We ran HSEsol on monoclinic Mo2S2SeTe (space group Pm) and found that its computed energy gap is 1.16 eV.
We ran r2SCAN meta-GGA on a Te(S) center in orthorhombic Cs2Pt3S4 (space group Fmmm) (substitution level 1/16) and found that its length of lattice vector a is 6.486 Å, its b is 11.07 Å, its cell parameter along the c axis is 14.03 Å, its average distance from the dopant site to its 3 nearest neighbors is 2.618 Å and its relative variation of the volume per atom is 1.952 %.
When the (100) surface of CrAsTe (space group Pca21) (9.4 Å film) is calculated with SCAN+rVV10 (remark: doubtful: it includes the strain energy of another functional's geometry), the specific surface energy is 0.88 J m-2.
When Si substituting for As in Ga7AlP6As2 (space group Cmm2) (1 in 4) is calculated with r2SCAN meta-GGA (remark: doubtful), the net magnetic moment of the simulation cell (spin only) is 0.333 Bohr magnetons and the largest on-site spin moment is 0.077 Bohr magnetons.
When a neutral Sb(Ga) center (site 1 of 3) in monoclinic Ga3NAsSb (space group Cm) (calculated in a cell of 36 atoms) is calculated with HSE06 hybrid DFT, the D(E) averaged from about 0.4 eV below to about 0.4 eV above EF is 0.126 states/eV per atom.
When the (11-20) surface of Pb2TaRuO6 (space group R-3) (5.6 Å film) is calculated with r2SCAN meta-GGA, the total magnetic moment per atom is 0.10 μ_B/atom.
We ran rev-vdW-DF2 on a neutral V(Ir) center in tetragonal Sc4IrZn3 (space group P4/mmm) (calculated in a cell of 32 atoms) and found that its D(E) averaged from about 0.4 eV below to about 0.4 eV above EF is 0.712 states/eV per atom.
We ran HSE06 hybrid DFT on monoclinic Cd5HgSe5Te (space group Cm) and found that its computed maximum gap around the Fermi energy is 1.018 eV and its computed HOMO-LUMO gap is 1.018 eV.